DFT results

With r²SCAN, we obtain for C2IrLa (space group #38) a formation enthalpy of -0.39 eV/atom.